Calculations on the interface between amorphous Si₀.₇Hf₀.₃O₁.₇₁N₀.₁₉ and 4H-SiC with r2SCAN with hybrid band edges (remark: a learned potential made the glass; this method failed a lab check: barrier for electrons) yield a conduction-edge offset (Si₀.₇Hf₀.₃O₁.₇₁N₀.₁₉ minus 4H-SiC) of 2.28 eV.